Calculated properties

HF on an otherwise clean Ru(10-10) surface, 1.09 intact molecules per nm² | r2SCAN+rVV10 | min. d(F–Ru), adsorbate F to surface Ru 2.39 Å | largest change in F-H bond length on adsorption 0.029 Å